PBEsol run on SnPo(110) surface (No. 216), 7.6 Å film finished: surface formation energy = 0.1 J m⁻²